DFT results

La6AlCrO2 [Fm-3m] | MS0 | net moment: 0.4 μB per atom